[r2SCAN] Zn₃S₂Se [R3m]: lattice constant a = 3.872 Å, lattice constant c = 28.57 Å, density = 4.556 g/cm³, mean distance to the nearest neighbour = 2.351 Å